Calculated properties

tetragonal LaInAl2N4 [I-4] / MS1 / electron band mass 0.24 mₑ
tetragonal TiGeO4 [I-4m2], +1.2% biaxial strain in the (001) plane / rev-vdW-DF2 (remark: doubtful) / electron band mass 1.01 mₑ
KRbSiF2Cl4 [Cm] / r2SCAN+D3(BJ) / electron band mass 0.62 mₑ
CaTlO6I [P312] / DFT (LDA) / electron band mass 0.39 mₑ